We ran HSE06 on r²SCAN geometries on a Ga atom (bonded to 4 O at 1.82 to 1.93 Å) in a-InGaZnO<sub>4</sub> (low density, 5.53 g/cc) (defect-free, quenched sample 1) (remark: such values missed their lab check; a learned potential made the glass) and found that its ⁷¹Ga QCC (C_Q) is 19.2 MHz.